GGA-PBEsol predicts that Mn substituting for Ti in TiNb2Al2 (P4/mbm, no. 127) (1 in every 6 substituted) has a substitution energy E_sub of 1.11 eV. r2SCAN meta-GGA predicts that the (10-10) surface plane of CaNi2 (P63/mmc, no. 194) (film thickness 4.3 Å) has a magnetic moment of 0.38 μ_B/atom. GFN1-xTB (tight binding) gives B substituting for C (site 2 of 8) in MoSi7C8 (P3m1, no. 156) (doped with 12.5% boron) a N(E) within ~0.4 eV of E_F of 0.191 states/eV per atom. r2SCAN meta-GGA gives Cd2HgS2Se (Cmc21, no. 36) an a of 12.69 Å, a lattice constant b of 7.323 Å and a c lattice constant of 6.899 Å. r2SCAN meta-GGA gives a (0001) film of Co2Si3 (~9 Å thick, outermost Si replaced by Ge) a work function Φ of 4.84 eV. MS2 predicts that CaSnSe2 (P4/mmm, no. 123) (remark: doubtful) has a formation energy referenced to the Fm-3m phases of SnSe and CaSe of -11.41 meV per atom. r2SCAN meta-GGA gives neutral H in an interstitial position in Sr3Ir4Sn4 (I-42m, no. 121) (cell size N_atoms = 33) a N(E) within ~0.4 eV of E_F of 0.420 states/eV per atom. r2SCAN meta-GGA predicts that a neutral Ti-on-Zr antisite in a sheet of Zr2TiSe6 (36-atom cell, from the pure elements) has a formation energy E_f of 0.90 eV. r2SCAN meta-GGA gives TiNbCAs (P63mc, no. 186) an a of 3.277 Å and a c lattice constant of 11.86 Å. DFT-LDA predicts that the (0 0 1) surface plane of ZrCoSi (Pnma, no. 62) (film thickness 14.1 Å) has a computed band gap of 0.00 eV. r2SCAN+rVV10 predicts that the (1 1 0) surface plane of In3Se2S2 (C2/m, no. 12) (film thickness 14.8 Å) has a computed minimum vertical band gap of 0.544 eV. r2SCAN+SOC gives a neutral La antisite on the Sr site in SrLa2Ag (P4mm, no. 99) (cell size N_atoms = 32) a N(E) within ~0.4 eV of E_F of 1.166 states/eV per atom. GGA-PBEsol predicts that the (11-20) surface of IrCo2Pt (R-3m) (7.9 Å film) has a N(E) within ~0.2 eV of E_F of 1.517 states/eV per atom, a spin polarization P close to the Fermi level of -28.26 % and a highest spin moment of any atom of 1.937 μ_B. r2SCAN+SOC predicts that Ir5Pt (P4/mmm) has a N(E) within ~0.2 eV of E_F of 0.981 states/eV per atom. PET-OMat-S+D3(BJ) (machine-learned potential) predicts that CdMg3S3Se (Amm2, no. 38) has a heat of formation of -1.23 eV per atom. vdW-DF2 predicts that the (10-10) surface plane of Mn3Rh2Pt (P-3m1, no. 164) (film thickness 7.4 Å) has a magnetic moment of 2.11 μ_B/atom.